1. LaZnGe2 in Cmcm: r2SCAN DOS near E_F (about ±0.2 eV) 0.315 states/eV per atom
2. V5Mo4Rh in P4/mmm: PBEsol DOS near E_F (about ±0.2 eV) 0.780 states/eV per atom